Calculations on Hf6InN4 (01-18) in R-3m, no. 166 with DFT (PBEsol) yield a surface energy of 1.81 J/m2. With hybrid DFT (HSE06), we obtain for ordered BeSe0.25S0.75 in I-42m, no. 121 (temperature: 300) a lattice thermal conductivity in its best direction at 300 K by the Boltzmann equation in HSE06 of 71.43 W/(m K), a mean lattice thermal conductivity with one isotope of each element at 300 K by the Boltzmann equation in HSE06 of 82.86 W/(m K), a share of the heat-carrying phonons' scattering that is by four-phonon collisions at 300 K by the Boltzmann equation in HSE06 of 3.5 %, a free path beyond which half of the heat is carried at 300 K by the Boltzmann equation in HSE06 of 286.7 nm, a lattice thermal conductivity along a at 300 K by the Boltzmann equation in HSE06 of 66.85 W/(m K) and a lattice thermal conductivity along b at 300 K by the Boltzmann equation in HSE06 of 66.85 W/(m K).